DFT results

compound & space group & theory & result \\
\hline
La$_{2}$CrMoO$_{6}$ & I4/m & GGA-PBE & largest atomic moment 2.07 μB; magnetisation 0.00 T \\
potassium hexachlorotantalate(V) & I$\bar{4}$ & an optimally tuned hybrid with spin-orbit coupling & theoretical band gap 5.61 eV \\
Li$_{2}$SrMg(PO$_{4}$)$_{2}$ & P$\bar{3}$ & r²SCAN & formation energy -2.86 eV per atom \\
SrLuCuSe$_{3}$ & Cmcm & HSE & theoretical least direct gap 2.18 eV \\
K$_{4}$Ac$_{7}$Cl$_{25}$ & Pm & HSEsol & theoretical least direct gap 6.03 eV; theoretical band gap with spin-orbit coupling 5.93 eV; density 4.22 g/cm³; energy above competing phases 18 meV/atom \\
Cs$_{2}$AuCrBr$_{6}$ & I4/mmm & r²SCAN+rVV10 & magnetic moment 0.00 μB per atom \\
cesium manganese chloride & Pm$\bar{3}$m & PBEsol+DMFT at 600 K & magnetic ions' share of the states at the poorer edge of that gap 0.0 % \\
CsHgBO$_{3}$ & P$\bar{6}$ & r²SCAN+rVV10 & formation energy -1.70 eV per atom \\
K$_{2}$PoTe$_{2}$ & Cmce & r²SCAN+rVV10 & energy given off on taking up O2 3.86 eV per molecule; mass that the first step takes up as O2 4.4 % \\
GdBeSi & P6$_{3}$/mmc & r²SCAN & bulk modulus 95 GPa \\
MnGeO$_{4}$ & I4$_{1}$md & r²SCAN & largest atomic moment 2.44 μB; magnetisation 0.00 T; lead of parallel spins over the best other order -26 meV per magnetic atom \\
K$_{2}$Cu$_{2}$Cd(CN)$_{6}$ & C2/m & PBEsol, on the structure from r²SCAN, of the electrons alone & refractive index in PBEsol 1.680; birefringence in PBEsol 0.267 \\